Calculated properties

- Co5Cu2 in R-3m: SevenNet-l3i5 (machine-learned potential) incompressibility 205 GPa
- CdHg2Se3 in Cc: optPBE-vdW incompressibility 42 GPa
- SrLa2SnO6 in P21/c: PBEsol incompressibility 97 GPa
- KMgRbSnTe4 in I222: SevenNet-l3i5 (machine-learned potential) incompressibility 17 GPa
- Pt7VZn in Imm2: MACE-MPA-0 (machine-learned potential) incompressibility 234 GPa
- BiBr6HgRb in P312: PBEsol incompressibility 11 GPa
- AgGaSn2 in P4/mmm: PBEsol incompressibility 62 GPa
- NiAu2Zn in P4mm: PBEsol incompressibility 168 GPa
- MnAlSi in I4mm: r²SCAN incompressibility 188 GPa
- Ge3Se3SnTe in Cm: PET-OMat-S (machine-learned potential) incompressibility 33 GPa
- Mg2GaSbN4 in Pmc21: r²SCAN incompressibility 140 GPa
- AsBrSr2 in I41/amd: HSE06 incompressibility 29 GPa